DFT results

ordered NiP0.5As0.5 (Amm2, orthorhombic) / DFT-PBE / near-Fermi-level density of states (DOS, window half-width ≈ 0.4 eV): 0.535 states/eV per atom
Ga3N2P (P3m1), +2.4% biaxial strain in the (0001) plane / DFT-PBEsol / near-Fermi-level density of states (DOS, window half-width ≈ 0.4 eV): 0.047 states/eV per atom / elastic strain energy: 12.03 meV atom⁻¹ / average of the two in-plane principal stresses (tension taken as positive): 5.985 GPa
Au9InSn2 (P2) / WC / near-Fermi-level density of states (DOS, window half-width ≈ 0.4 eV): 0.293 states/eV per atom
Sr3Nb2SnO9 (P-3m1) / DFT-PBEsol / near-Fermi-level density of states (DOS, window half-width ≈ 0.4 eV): 0.272 states/eV per atom
W3ReSe8 (Pmm2) / rev-vdW-DF2 / near-Fermi-level density of states (DOS, window half-width ≈ 0.4 eV): 0.206 states/eV per atom
TiSiGe (C2/m, monoclinic), +1.2% equibiaxial strain in (001) / revTPSS / near-Fermi-level density of states (DOS, window half-width ≈ 0.4 eV): 0.325 states/eV per atom
ReMoS2Te2 (Imm2, orthorhombic), -1% equibiaxial strain in (010) / DFT-PBE / near-Fermi-level density of states (DOS, window half-width ≈ 0.4 eV): 0.384 states/eV per atom
Ni11Ge2Te4 (P4mm, tetragonal), external pressure of 4 GPa / rVV10 / near-Fermi-level density of states (DOS, window half-width ≈ 0.4 eV): 0.692 states/eV per atom